Simulation summary

crystal & symmetry & system & method & remark & result \\
\hline
Ca4 Ir1 La4 Ru1 & I4/mmm & - & HSE06 & - & volume 36.8 Å³ per atom \\
Pb3 S4 Sn1 & R-3m & (0001) biaxial strain, ε_∥ = +2.4%, ε_⊥ = 0 & LDA & without LO-TO splitting & top optical phonon 224 cm⁻¹ \\
I6 Li2 Sn1 & R-3 & - & LDA & - & energy of formation -1.22 eV per atom \\
Ce3 O1 Y1 & Pm-3m & under an applied pressure of 0.5 GPa & PBEsol & - & lowest optical phonon at the zone centre (negative if imaginary) 97.65 cm⁻¹ \\
Bi2 Ga2 In3 P3 & R3m & - & PBEsol & - & volume 27.0 Å³ per atom \\
Ga5 In1 P3 Sb3 & P3m1 & -1% isotropic strain within the (11-20) plane & PET-MAD-S 1.6 (machine-learned potential) & without LO-TO splitting & top optical phonon 370 cm⁻¹ \\
InMgBi & F-43m & at 3 GPa & r2SCAN & - & volume 28.9 Å³ per atom \\
Mo2SnC & P-6m2 & on the lattice of Mo2GaC & BLYP & - & density of states within about 0.2 eV of the Fermi level 0.811 states/eV per atom; mean Fermi velocity 4.198 10⁵ m/s \\
C1 Ge3 Si2 & Imm2 & +0.5% isotropic strain within the (001) plane & LDA & - & density of states within about 0.2 eV of the Fermi level 0.042 states/eV per atom \\
Nb1 Sb1 W2 & P42/mmc & - & PET-MAD-S 1.6 (machine-learned potential) & - & lowest optical phonon at the zone centre (negative if imaginary) 71.57 cm⁻¹ \\
Ge1 Mn2 Pd1 & P4/mmm & - & HSE06 & - & lowest optical phonon at the zone centre (negative if imaginary) 99.47 cm⁻¹ \\
In1 Si1 Ti1 & Cmcm & - & r2SCAN+SOC & - & density of states within about 0.2 eV of the Fermi level 0.441 states/eV per atom \\